Computed values

Within PBE+D3(BJ), AlBAs₂ [P6̄m2] is found to have a mass density of 3.711 g/cm³, an average distance from each atom to its closest neighbor of 2.190 Å, a lattice constant a of 3.794 Å, a c-axis lattice parameter of 6.735 Å and a mean As-site bond distance (CN = 3) of 2.190 Å. Sb4S3Te3 [C2/m] (+2% biaxial strain in the (001) plane) was studied in PBE+D3(BJ), where its strain energy equals 4.227 meV per atom and its average in-plane stress (tensile positive) equals 1.150 GPa. Within HSE06 hybrid DFT, wurtzite CdSe is found to have a calculated lowest direct bandgap of 1.477 eV. Measurements on it find a band gap of 1.75 eV (hexagonal, 293 K). Cs₂MoCdF₆ [Fm3̄m] was studied in DFT (PBE), where its calculated band gap equals 0.00 eV. Within PET-MAD-S 1.6+D3(BJ) (machine-learned potential), PbGeF8 [C2/m] is found to have a lowest optical phonon frequency at Γ (imaginary shown as negative) of -263.2 cm^-1. Within DFT (PBEsol), anatase HfO₂ is found to have a formation energy of -3.53 eV per atom. As measured, HfO2 (monoclinic, P21/c) has a formation enthalpy of -1144.7 kJ/mol (298 K). In₂AlP₃ [P3m1] (+1.6% uniaxial strain along [0001], other dimensions held) was studied in GFN1-xTB (tight binding), where its strain energy equals 2.274 meV per atom and its tension-positive uniaxial stress equals 1.855 GPa. CoAuSe4 [P21/c] (-1% biaxial strain in the (001) plane) was studied in PET-MAD-S 1.6 (machine-learned potential), where its volume per atom equals 19.3 Å3/atom.